[rev-vdW-DF2] Q³ α-cristobalite SiO₂(101) surface (4.9 SiOH nm⁻²), band of the O-H stretch of weakly hydrogen-bonded OH bonded to Si (the higher in wavenumber of 2 such; one mode per cell) at the reacting site before the step Ga-O-H* + HfCl4 → Ga-O-HfCl3* + HCl (earlier: GaMe3 binds at O-H and loses Me as CH4, then H2O replaces the grafted group's Me with OH, releasing CH4 (twice)), cell area 1.6 nm²: average length of the stretching bonds = 0.976 Å